DFT results

InGaAlP3 in C2221 by HSE06@PBE => calculated minimum vertical band gap 2.239 eV
Zn5S2Se2Te in Imm2, No. 44 by MACE-MPA-0 (machine-learned potential) => lowest optical phonon frequency at Γ (imaginary shown as negative) 41.21 cm⁻¹
D022 titanium trialuminide in I4/mmm, No. 139 by GGA-PBEsol => V/N 15.6 A^3/atom
RuGeS in Pmn21, No. 31, neutral point defect V_Ge, 24-atom cell, chemical potentials of the pure elements by r²SCAN => formation enthalpy 3.17 eV